Simulation summary

Q: What does r²SCAN on r²SCAN+rVV10 geometries give for MoTe2 (2H polytype, P63/mmc) containing 4.1×10²⁰ Re atoms per cm³ on 3.12% of its Mo lattice sites (layered bulk, q = 0 dopants in a periodic supercell, cell fixed at the host r2SCAN+rVV10 lattice, dopant site mm2, spin-orbit coupling not included) (remark: not checked against measurements)?
A: The calculated band gap of the undoped host is 0.878 eV.

Q: What does LAK on r²SCAN geometries give for AlAs (F-43m) with C on 6.25% of the As sites (1.4×10²¹ cm⁻³) (periodic array of neutral dopants, at the undoped r2SCAN lattice, no spin-orbit coupling) (remark: not checked against measurements)?
A: The calculated band gap of the undoped host is 2.167 eV.

Task: estimate the r2SCAN result for AlP (F-43m) with Si replacing 3.12% of the Al atoms (7.6×10²⁰ cm⁻³) (periodic charge-neutral doping, pristine r2SCAN lattice constants, SOC not included) (remark: not checked against measurements).
Answer: calculated band gap of the undoped host 1.933 eV